The (100) surface of PuSbTe (P4/nmm) (ending in PuSbTe over PuSbTe) was studied in r2SCAN+rVV10, where its work function equals 4.23 eV.

Within r2SCAN, the (100) surface of MnIr5Al4 (P4/mmm, No. 123) (terminated by Mn0.5Al1.5 (out of MnAl4), with 5 Ir beneath) is found to have a work function of 3.94 eV.